DFT results

HSE06 on r²SCAN geometries gives an extra Ga atom in borosilicate glass with four B to 15 Si (charge +3, Fermi level at mid-gap, mean over cells' lowest sites) (remark: not checked against measurements; the glass is a bond-switching model) a solution energy (against a free Ga atom) of 4.15 eV.
DFT (r2SCAN) gives one F atom captured by the Si monovacancy in orthorhombic titanium disilicide (space group Cmcm) (most favorable of the nonequivalent Si sites, F surrounded by 3 Ti and 3 Si, counting the cost of creating the vacancy, chemical potentials of F from gaseous F2 and of Si from its elemental phase) (remark: not checked against measurements) a solution energy (without zero-point energy) of -1.34 eV and a solution energy (with zero-point energy) of -1.31 eV.
PBEsol on rescaled r²SCAN geometries predicts that one P atom captured by the Al monovacancy in cubic scandium trialuminide (space group Pm-3m) (P neighbouring 4 Sc and 8 Al, vacancy creation included, P from PH3 precursor giving off H2, Al removed to its elemental phase) (remark: not checked against measurements) has a solution energy (without zero-point energy) of 0.12 eV and a solution energy (with zero-point energy from r2SCAN) of -0.08 eV.
DFT (r2SCAN) gives B trapped at a vacancy of Ta in TaN (space group P-6m2) (B next to 2 N, including the vacancy's formation, B taken from B2H6 with release of H2, removed Ta referred to the pure element) (remark: not checked against measurements) a solution energy (without zero-point energy) of 5.25 eV and a solution energy (with zero-point energy) of 4.93 eV.
rev-vdW-DF2 on r²SCAN+rVV10 geometries gives one triplet O2 molecule in Si4O5N2 in the amorphous state (most stable location in one simulation box, center-to-nearest-atom distance in undisturbed glass: 2.67 Å, shortest O···O contact: 2.77 Å) (remark: not checked against measurements; a learned potential made the glass; the search can miss sites where the gas takes an electron or reacts) a solution energy (from the free gas, negative if bound) of -0.12 eV.
PBEsol on rescaled r²SCAN geometries gives interstitial B in CoAl (space group Pm-3m) (most stable site, B next to 2 Co and 4 Al, B taken from B2H6 with release of H2) (remark: not checked against measurements; run without spin, though r2SCAN would give the crystal moments) a solution energy (without zero-point energy) of 3.26 eV and a solution energy (with zero-point energy from r2SCAN) of 2.97 eV.
r²SCAN+rVV10 on r²SCAN geometries gives cobalt interstitial in hydrogenated SiCN glass, 39 at.% hydrogen (total charge +2, EF halfway between the band edges, sample mean over cells with the metal at each cell's lowest-energy site) (remark: not checked against measurements; the glass is a bond-switching model; the glass settled further in some cells) a solution energy (against bulk Co) of 4.10 eV and a solution energy (against a free Co atom) of -0.79 eV.
DFT (r2SCAN) gives Ni on W's site in WSi2 (space group I4/mmm) (rich limits set by the pure elements or spontaneous vacancies, ignoring other compounds) (remark: not checked against measurements; may not be converged with the cell's size) a solution energy (W-rich, Ni from bulk Ni) of 1.96 eV and a solution energy (Si-rich, Ni from bulk Ni) of 1.02 eV.